Simulation summary

SrBiO2I in Cmcm, at 600 K by DFT-r2SCAN => lattice thermal conductivity 1.6 W/(m K), isotopically pure lattice thermal conductivity 1.6 W/(m K), lattice thermal conductivity in 100 nm grains 1.4 W/(m K), lattice thermal diffusivity 0.93 mm²/s, isochoric heat capacity 1.72 MJ/(m³ K), heat capacity weighted anharmonic linewidth percent of frequency 5.1
Se2S in C2, at 300 K by r²SCAN+rVV10 => lattice thermal conductivity (a) 0.92 W/(m K), lattice thermal conductivity (b) 0.70 W/(m K), lattice thermal conductivity (c) 3.8 W/(m K)
MgMo2O4 in Fd-3m by PBEsol+U => strongest infrared line 435 cm-1, strongest infrared line's intensity 2912 km/mol, total infrared intensity 4269 km/mol, highest polar longitudinal frequency 653 cm-1
Na2Pr4O2Cl9 in P21/m, monoclinic by DFT-r2SCAN => mean phonon frequency (Na) 132 cm-1, mean phonon frequency (Pr) 122 cm-1, mean phonon frequency (O) 396 cm-1, mean phonon frequency (Cl) 151 cm-1
RbGd2CuS4 in Cmcm, orthorhombic by r²SCAN and PBEsol => electronic permittivity 6.99, ionic permittivity 7.74, refractive index 2.64, birefringence 0.325, reflectance below the gap 0.204, electronic polarisability 30.5 Å³ per formula unit
Ca5(PO4)3F in P63/m by DFT-r2SCAN => energy above hull 0.0 meV/atom, cohesive energy 5.90 eV/atom, density 3.21 g/cm³; vs measured: density = 3.2 g/cm³ (fluorapatite, 298 K)
alpha-quartz-type FePO4 in P3121 by DFT-HSE06 => electronic permittivity 2.99, refractive index 1.73, birefringence 0.044, reflectance below the gap 0.071, electronic polarisability 7.91 Å³ per formula unit; vs measured: FePO4 (heterosite, Pnma): refractive index = 1.86 (at 589 nm, least principal value, natural mineral, may contain Mn)
CaBO2(OH) in P21/c, monoclinic, evaluated at temperature T = 300 K by DFT-r2SCAN => frequency below which heat is carried in 100 nm grains (50%) 91 cm-1, frequency below which heat is carried in 100 nm grains (90%) 223 cm-1